Simulation summary

Task: estimate the LAK on r²SCAN geometries result for an O atom (bonded to 3 Ga; to 1 In and 3 Ga without the defect; 1.82 Å from the defect) at an O vacancy (charge +2; the missing O was bonded to 2 In and 2 Ga; nearest metals Ga at 2.0 Å, Ga at 2.1 Å, In at 2.4 Å, In at 2.5 Å and Ga at 3.2 Å) in a-In-Ga-O (cation ratio In:Ga = 1:1) (remark: such values missed their lab check; a learned potential made the glass).
Answer: quadrupole coupling C_Q of ¹⁷O -4.83 MHz

Task: estimate the PBE0-D3(BJ) on r²SCAN+rVV10 geometries result for the reaction Si-N + H2S → Si-SH + H-N of one molecule with one Si-N bond in Si<sub>40</sub>O<sub>40</sub>N<sub>18</sub>C<sub>10</sub>H<sub>14</sub> model of amorphous SiOCN with 11 at.% hydrogen (at one 1.72 Å bond picked for a low transition state, with the attacked Si bonded to 1 O and 3 N, and the leaving N to 1 H and 2 Si at angles of 116° and 116° to the bond) (remark: barely checked against measurements; the glass is a bond-switching model; probably about 0.2 eV too low, to judge by coupled cluster on molecules; the attacked bond doesn't fully break).
Answer: transition-state energy (relative to the free gas and the empty glass) 0.06 eV and activation barrier (from the molecule's lowest state beside the bond) 0.65 eV

Q: What does r2SCAN give for a B–vacancy defect pair (B<sub>Ga</sub>–V<sub>N</sub>) in GaN (charge +3, Cs symmetry, local vibrational mode: the 5th highest of 9, mostly of atoms other than the defect's B, in a phonon gap) (remark: its lab check passed, but had no case like this)?
A: The isotope shift of the harmonic wavenumber (¹⁵N in place of ¹⁴N at an N 1.53 Å from the defect's B) is -8.6 cm-1.

Task: estimate the CCSD(T)//ωB97X-D3(BJ) result for gaseous Mn(CO)4 (name: tetracarbonylmanganese) (remark: not checked against measurements; a large triples correction; a ground state's spin is unsure).
Answer: vertical ionization energy 7.51 eV

Q: What does ωB97M-V//ωB97X-D3(BJ) give for the reactant complex of the gas-phase abstraction Ru(chd)(CO)3 + F → Ru(cyclo[CH2CHCHCHCHCH])(CO)3 + HF (doublet; chd: 1,3-cyclohexadiene) (remark: not checked against measurements)?
A: The enthalpy at 298 K relative to the separated reactants is -222.4 kJ/mol.

Task: estimate the ωB97M-V/SMD//B3LYP-D4 result for the aqueous cleavage of the Si-Si bond of Si(SiH3)3-SiH3 (a cluster model of silicon) by water (helped by H3PO4) (3 further explicit waters, etchant at 1 mol/L, associative path) (remark: this method missed its lab check; in ωB97M-V/SMD it lies below a neighboring minimum, so is no barrier from that side).
Answer: Gibbs energy of the first transition state relative to the separated reactants (Si-O forms and 2 H transfers, 25 °C) 150.7 kJ/mol and Gibbs energy of the third transition state relative to the separated reactants (2 H transfers, 25 °C) 158.4 kJ/mol

Q: What does HSE06 give for a Ga vacancy near the interface of pseudomorphic Al0.25Ga0.75N on GaN(0001) (4.2 Å into the Al0.25Ga0.75N from interface 1, the Ga face, (0001), of GaN against Al0.25Ga0.75N, at a site bonded to 4 N) (remark: one site in one model; the defect moves or rebonds away from this site; not converged with the cell's size; this method missed its lab check)?
A: The vertical level above valence band of GaN (charge +4 to +3) is 0.79 eV, the relaxation energy after the vertical transition (charge +4 to +3) is 0.72 eV and the mass-weighted displacement ΔQ between the charge states (+4/+3) is 1.9 amu^½ Å.

Q: What does ωB97M-V/C-PCM//B3LYP-D4 give for aqueous Ge-O scission with HF as the etching species (Ge(OH)<sub>3</sub>-OSiH<sub>3</sub> cluster for SiGe oxide) (6 further explicit waters, etchant at 1 mol/L, associative path) (remark: this method missed its lab check)?
A: The Gibbs energy of the reactant complex relative to the separated reactants (25 °C) is 21.1 kJ/mol, the Gibbs energy of the first transition state relative to the separated reactants (Ge-F forms, 25 °C) is 40.6 kJ/mol, the Gibbs energy of the first intermediate relative to the separated reactants (adduct, 25 °C) is 17.4 kJ/mol, the Gibbs energy of the second transition state relative to the separated reactants (2 H transfers, 25 °C) is 28.4 kJ/mol, the Gibbs energy of the second intermediate relative to the separated reactants (adduct, 25 °C) is 17.7 kJ/mol and the Gibbs energy of the third transition state relative to the separated reactants (Ge-O breaks, 25 °C) is 29.0 kJ/mol.